Relaxed structures from a DFT study of Sb2Te3 (R-3m); tetradymite structure, in shear on (0001) along [2-1-10]

They can include metastable forms, forms that only their symmetry keeps from distorting, and reference structures, such as a clean host or a free molecule. Many lattices were held, and may come from another functional.

The crystal (Sb2Te3), relaxed in r2SCAN+rVV10 with its shear strain held at 1.4% and its other strains free:
{"group": "P-1", "cell": {"a": 4.281, "b": 4.291, "c": 10.601, "alpha": 79.16, "beta": 78.79, "gamma": 60.25}, "sites": [["Sb", "2i", 0.397, 0.394, 0.8085], ["Te", "1a", 0, 0, 0], ["Te", "2i", 0.215, 0.2219, 0.3559]]}

The crystal (Sb2Te3), relaxed in r2SCAN+rVV10 with its shear strain held at 3.5% and its other strains free:
{"group": "P-1", "cell": {"a": 4.269, "b": 4.286, "c": 10.599, "alpha": 80.4, "beta": 79.76, "gamma": 60.54}, "sites": [["Sb", "2i", 0.3934, 0.3878, 0.8093], ["Te", "1a", 0, 0, 0], ["Te", "2i", 0.2215, 0.2329, 0.3546]]}

The crystal (Sb2Te3), relaxed in r2SCAN+rVV10 with its shear strain held at 7% and its other strains free:
{"group": "P-1", "cell": {"a": 4.261, "b": 4.276, "c": 10.673, "alpha": 82.48, "beta": 81.83, "gamma": 60.67}, "sites": [["Sb", "2i", 0.381, 0.3761, 0.8118], ["Te", "1a", 0, 0, 0], ["Te", "2i", 0.2427, 0.2541, 0.3497]]}

The crystal (Sb2Te3), relaxed in r2SCAN+rVV10 with its shear strain held at 2.45% and its other strains free:
{"group": "P-1", "cell": {"a": 4.275, "b": 4.289, "c": 10.597, "alpha": 79.78, "beta": 79.24, "gamma": 60.38}, "sites": [["Sb", "2i", 0.3955, 0.3908, 0.8088], ["Te", "1a", 0, 0, 0], ["Te", "2i", 0.2176, 0.2276, 0.3554]]}

The crystal (Sb2Te3), relaxed in r2SCAN+rVV10 with its shear strain held at 2.98% and its other strains free:
{"group": "P-1", "cell": {"a": 4.272, "b": 4.288, "c": 10.599, "alpha": 80.09, "beta": 79.5, "gamma": 60.46}, "sites": [["Sb", "2i", 0.3943, 0.3892, 0.8091], ["Te", "1a", 0, 0, 0], ["Te", "2i", 0.2197, 0.2304, 0.3548]]}

The crystal (Sb2Te3), relaxed in r2SCAN+rVV10 with its shear strain held at 4.37% and its other strains free:
{"group": "P-1", "cell": {"a": 4.266, "b": 4.284, "c": 10.605, "alpha": 80.92, "beta": 80.22, "gamma": 60.63}, "sites": [["Sb", "2i", 0.3911, 0.3853, 0.8097], ["Te", "1a", 0, 0, 0], ["Te", "2i", 0.2254, 0.2377, 0.3536]]}

The crystal (Sb2Te3), relaxed in r2SCAN+rVV10 with its shear strain held at 6.12% and its other strains free:
{"group": "P-1", "cell": {"a": 4.261, "b": 4.278, "c": 10.638, "alpha": 81.96, "beta": 81.28, "gamma": 60.7}, "sites": [["Sb", "2i", 0.3847, 0.3795, 0.8109], ["Te", "1a", 0, 0, 0], ["Te", "2i", 0.2364, 0.2481, 0.3515]]}

The crystal (Sb2Te3), relaxed in r2SCAN+rVV10 with its shear strain held at 5.68% and its other strains free:
{"group": "P-1", "cell": {"a": 4.262, "b": 4.28, "c": 10.626, "alpha": 81.7, "beta": 81.01, "gamma": 60.71}, "sites": [["Sb", "2i", 0.3865, 0.3811, 0.8105], ["Te", "1a", 0, 0, 0], ["Te", "2i", 0.2334, 0.2452, 0.3521]]}

The crystal (Sb2Te3), relaxed in r2SCAN+rVV10 with its shear strain held at 5.25% and its other strains free:
{"group": "P-1", "cell": {"a": 4.262, "b": 4.281, "c": 10.631, "alpha": 81.45, "beta": 80.69, "gamma": 60.67}, "sites": [["Sb", "2i", 0.3884, 0.3824, 0.8104], ["Te", "1a", 0, 0, 0], ["Te", "2i", 0.2298, 0.2432, 0.3523]]}

The crystal (Sb2Te3), relaxed in rev-vdW-DF2 with its shear strain held at 1.4% and its other strains free:
{"group": "P-1", "cell": {"a": 4.309, "b": 4.322, "c": 10.46, "alpha": 78.92, "beta": 78.55, "gamma": 60.32}, "sites": [["Sb", "2i", 0.3982, 0.396, 0.805], ["Te", "1a", 0, 0, 0], ["Te", "2i", 0.2126, 0.2181, 0.3629]]}

The crystal (Sb2Te3), relaxed in rev-vdW-DF2 with its shear strain held at 3.5% and its other strains free:
{"group": "P-1", "cell": {"a": 4.293, "b": 4.316, "c": 10.457, "alpha": 80.19, "beta": 79.47, "gamma": 60.7}, "sites": [["Sb", "2i", 0.3952, 0.3904, 0.8058], ["Te", "1a", 0, 0, 0], ["Te", "2i", 0.2177, 0.2284, 0.3615]]}

The crystal (Sb2Te3), relaxed in rev-vdW-DF2 with its shear strain held at 7% and its other strains free:
{"group": "P-1", "cell": {"a": 4.277, "b": 4.302, "c": 10.543, "alpha": 82.3, "beta": 81.45, "gamma": 60.98}, "sites": [["Sb", "2i", 0.3845, 0.3792, 0.8086], ["Te", "1a", 0, 0, 0], ["Te", "2i", 0.2356, 0.2491, 0.3561]]}

The crystal (Sb2Te3), relaxed in rev-vdW-DF2 with its shear strain held at 4.37% and its other strains free:
{"group": "P-1", "cell": {"a": 4.287, "b": 4.314, "c": 10.469, "alpha": 80.71, "beta": 79.91, "gamma": 60.83}, "sites": [["Sb", "2i", 0.3933, 0.3882, 0.8064], ["Te", "1a", 0, 0, 0], ["Te", "2i", 0.2208, 0.2329, 0.3604]]}

The crystal (Sb2Te3), relaxed in rev-vdW-DF2 with its shear strain held at 6.12% and its other strains free:
{"group": "P-1", "cell": {"a": 4.28, "b": 4.305, "c": 10.519, "alpha": 81.78, "beta": 80.95, "gamma": 60.96}, "sites": [["Sb", "2i", 0.3875, 0.3823, 0.8079], ["Te", "1a", 0, 0, 0], ["Te", "2i", 0.2307, 0.2434, 0.3575]]}

The crystal (Sb2Te3), relaxed in rev-vdW-DF2 with its shear strain held at 5.25% and its other strains free:
{"group": "P-1", "cell": {"a": 4.282, "b": 4.31, "c": 10.494, "alpha": 81.25, "beta": 80.36, "gamma": 60.92}, "sites": [["Sb", "2i", 0.3911, 0.3856, 0.8071], ["Te", "1a", 0, 0, 0], ["Te", "2i", 0.2245, 0.238, 0.359]]}
